Computed values

When gaseous RuH(CO)4⁺ (singlet, cation of: tetracarbonylhydridoruthenium) is calculated with ωB97X-D3(BJ), the Ru–H separation is 1.532 Å, the centre-to-ligand Ru–C distance is 1.987 Å, the smallest angle between two Ru–C bonds at the same Ru atom is 90 degrees, the maximum C–Ru–C valence angle is 173 degrees and the θ_C-Ru-H is 86 degrees.
We ran ωB97X-D3(BJ) on gaseous RuH(CO)3 (name: tricarbonylhydridoruthenium) and found that its Ru–H separation is 1.658 Å, its centre-to-ligand Ru–C distance is 1.952 Å, its smallest angle between two Ru–C bonds at the same Ru atom is 98 degrees, its maximum C–Ru–C valence angle is 164 degrees, its min ∠C-Ru-H is 82 degrees and its largest ∠C–Ru–H is 180 degrees.
When gaseous RuHCl2 is calculated with PBE0-D3(BJ), the distance from the central Ru to the ligand H atom is 1.556 Å, the distance from the central Ru to the ligand Cl atom is 2.210 Å, the IAO atomic charge at the Ru center is 0.82 e and the QTAIM charge on the central Ru is 1.00 e.
When gaseous RuH(CO)⁺ (triplet, cation of: carbonylhydridoruthenium) is calculated with ωB97X-D3(BJ), the Ru–H separation is 1.553 Å, the Ru–C separation is 1.884 Å and the θ_C-Ru-H is 78 degrees.
When gaseous RuH⁺ (quintet, cation of: ruthenium monohydride) is calculated with ωB97X-D3(BJ) (remark: a ground state's spin is unsure), the Ru–H separation is 1.643 Å.
When gaseous RuH(PF3)3⁺ (singlet, cation of: hydridotris(trifluorophosphine)ruthenium) is calculated with ωB97X-D3(BJ), the Ru–H separation is 1.539 Å, the shortest center-to-ligand Ru-P distance is 2.126 Å, the maximum centre-to-ligand Ru–P distance is 2.286 Å, the min ∠H-Ru-P is 84 degrees, the largest ∠H–Ru–P is 85 degrees and the smallest angle between two Ru–P bonds at the same Ru atom is 91 degrees.
When gaseous RuHI2 is calculated with PBE0-D3(BJ), the distance from the central Ru to the ligand H atom is 1.555 Å, the distance from the central Ru to the ligand I atom is 2.527 Å, the IAO atomic charge at the Ru center is 0.60 e and the QTAIM charge on the central Ru is 0.66 e.
We ran ωB97X-D3(BJ) on gaseous RuH2 (name: ruthenium dihydride) and found that its centre-to-ligand Ru–H distance is 1.565 Å and its bond angle ∠(H–Ru–H) is 76 degrees.
When the gas-phase ligand exchange Ru(CH3)Cp(CO)2 + BH3 → RuHCp(CO)2 + BH2CH3 is calculated with ωB97X-D3(BJ), the d(Ru–H) of the new bond in the first product is 1.58 Å, the Mayer bond order of the new Ru-H bond in the first product is 0.82, the Hirshfeld charge of Ru in the first product is 0.26 e, the B-C distance (new bond, second product) is 1.56 Å, the second-product Mayer bond order for the newly created B–C bond is 1.16 and the Hirshfeld (stockholder) charge on the second product's B atom is 0.18 e.
We ran ωB97X-D3(BJ) on gaseous RuH(PF3)4⁻ (singlet, anion of: hydridotetrakis(trifluorophosphine)ruthenium) and found that its Ru–H separation is 1.645 Å, its shortest center-to-ligand Ru-P distance is 2.158 Å, its maximum centre-to-ligand Ru–P distance is 2.175 Å, its min ∠H-Ru-P is 82 degrees, its largest ∠H–Ru–P is 180 degrees and its smallest angle between two Ru–P bonds at the same Ru atom is 98 degrees.